{"formula": "diamond cubic Si", "sg": "Fd-3m", "case": "Zn on Si's site next to interstitial O, in its lowest form at each charge", "xc": "hybrid DFT (HSE06)", "formation energy relative to the unstrained crystal at +1.5% hydrostatic volume strain, charge -1, Fermi energy at the valence band edge [meV]": -125, "strain-induced change in formation energy of the defect in charge state -1 with the Fermi level at the valence band maximum, most favourable orientation, (001) biaxial strain of +2% [meV]": -444, "ΔE_form (+1% strain, uniaxial stress ∥ [110], q = -1, EF at VBM, most stable orientation) [meV]": -158}
{"formula": "hydroxylated monoclinic HfO2(001), with 7.6 bridging OH per nm²", "case": "reaction O-H* + ZrCp(NMe2)3 → O-Zr(C5H5)(NMe2)2* + HNMe2 (first ligand exchange), 1.06 nm² cell", "xc": "HSE06-D3(BJ)//r²SCAN+rVV10", "remark": "not checked against measurements; includes a rearrangement after desorption", "ΔE_des of the gaseous product [eV]": -0.32}